Crystal, Space group, Case, Method, Remark, Result
TiRhCu4, F-43m, -, GGA-PBEsol, -, volume per atom 12.3 Å³ per atom
Ti2Mo2Ru, I4/mmm, -, GGA-PBEsol, -, intrinsic resistivity at 300 K 6.2 μΩ·cm
WMo2S5Te, P3m1, -0.5% equibiaxial strain in (0001), HSE06+D3(BJ), -, volume per atom 17.3 Å³ per atom
Nb2RuNi, P4/mmm, -, RPA@r2SCAN, -, formation energy from the elements -0.17 eV/atom
Zr4AlC2Sb, P-6m2, -, MACE-MPA-0 (machine-learned potential), without LO-TO splitting, highest phonon wavenumber at q = 0 (without LO–TO splitting) 470 1/cm
Cu2VTeS3, Cm, "+1.5% (001) biaxial strain, out-of-plane dimension fixed", rVV10, -, frequency of the lowest Γ-point optical mode (negative values denote imaginary frequencies) 72.49 1/cm
Ag2SnPbBr6, Cm, "+2% (001) biaxial strain, out-of-plane dimension fixed", r2SCAN meta-GGA, without LO-TO splitting, highest phonon wavenumber at q = 0 (without LO–TO splitting) 155 1/cm
CsSrH2F, P4/mmm, at p = 0.5 GPa, BEEF-vdW, without LO-TO splitting, highest phonon wavenumber at q = 0 (without LO–TO splitting) 986 1/cm